First-principles data

a-InGaZnO4 (cooling rate 3 K/ps), O atom (bonded to 1 In, 1 Ga and 2 Zn; to 1 In, 1 Ga and 1 Zn without the defect; 3.87 Å from the defect) at an O vacancy (charge +2; the missing O was bonded to 2 Ga and 2 Zn; nearest metals Ga at 2.1 Å, Zn at 2.2 Å, Zn at 2.3 Å, Ga at 2.3 Å and In at 3.4 Å) / LAK on r²SCAN geometries (remark: such values missed their lab check; a learned potential made the glass; the sign means little, as η is near 1) / nuclear quadrupole coupling constant C_Q of ¹⁷O: -2.82 MHz